Calculated properties

Calculations on a neutral Mn vacancy in MnFe3Al2 (Cmmm) with r2SCAN meta-GGA yield a vacancy-induced Δμ_tot of -2.61 μ_B.

With r2SCAN meta-GGA, we obtain for a neutral vacant Ag site in Ag2SiS3 (No. 36) a vacancy-induced Δμ_tot of 0.00 μ_B.